DFT results

Within RPBE//r²SCAN+rVV10, the etch step (*Si)SiH2F + H2O(g) → *SiH + SiH2F(OH)(g) (H2O breaking the last Si-Si back bond) on (111)-oriented silicon in which every top surface atom carries one H atom (supercell cross-section 1.15 nm²) (remark: r2SCAN+rVV10 missed its lab check on barriers) is found to have an E(TS) − E(adsorbed reactants) of 1.20 eV, an E(TS) − E(separated reactants) of 1.27 eV, a reverse activation barrier with respect to the adsorbed final state of 2.10 eV and an effective barrier (largest energy rise from an earlier to a later state along the pathway, including desorption) of 1.27 eV.

The etch step (*O)Si(OH)3 + H3PO4(g) → *OH + Si(OH)3(OPO(OH)2)(g) (H3PO4 breaking the last Si-O back bond; once the site has reacted with 2 H2O) on amorphous SiO2 surface bearing 4.1 OH per square nanometer (Si site, reactant r(Si-O) = 1.61, 1.61, 1.63, 1.65 Å, rupture of the 1.63 Å bond, A_cell = 1.45 nm²) was studied in r²SCAN+rVV10 (remark: this method missed its lab check on barriers; a higher saddle may lie on the way; one patch of a glass that a learned potential made; one site of one small amorphous model; the surface is metastable, as it has a lower form), where its E(TS) − E(adsorbed reactants) equals 1.88 eV, its E(TS) − E(separated reactants) equals 0.19 eV, its reverse activation barrier with respect to the adsorbed final state equals 1.01 eV and its effective barrier (largest energy rise from an earlier to a later state along the pathway, including desorption) equals 2.07 eV.

The reaction SiHCl(g) → SiHCl* (addition to dangling bonds; one Si atom bonds to the bare site) at a bare C atom on otherwise H-covered 4H-SiC(000-1) (a neighbouring C bears H, 0.98 nm² cell) was studied in r²SCAN+rVV10 (remark: this method missed its lab check on barriers; no saddle was found), where its activation barrier relative to the start of the reaction pathway equals 0.00 eV.

The reaction H2 → H* + H* on amorphous WO3 with 4.1 OH/nm² (model of the native oxide on W) (simulation cell cross-section 1.46 nm²) was studied in optB88-vdW//r²SCAN+rVV10 (remark: r2SCAN+rVV10 missed its lab check on barriers; one patch of a glass that a learned potential made), where its E_TS − E_IS, with the adsorbed state as initial state (IS) equals 1.81 eV and its apparent barrier (transition state vs. separated reactants) equals 1.70 eV.